crystal & symmetry & functional & per-axis rms displacement of Cu atoms from equilibrium at 0 K [angstrom] & per-axis rms displacement of Sn atoms from equilibrium at 0 K [angstrom] & per-axis rms displacement of Se atoms from equilibrium at 0 K [angstrom] & per-axis rms displacement of S atoms from equilibrium at 0 K [angstrom] \\
\hline
Cu2SnSeS2 & Cmc21, orthorhombic & DFT (r2SCAN) & 0.054 & 0.040 & 0.043 & 0.052 \\